Simulation summary

LDA run on Ga2SeS in P3m1, trigonal, at 4.5 GPa finished: cell volume per atom = 19.9 Å3/atom
MACE-MPA-0+D3(BJ) (machine-learned potential) run on Pb2TiSnO6 in Amm2, orthorhombic finished: cell volume per atom = 13.3 Å3/atom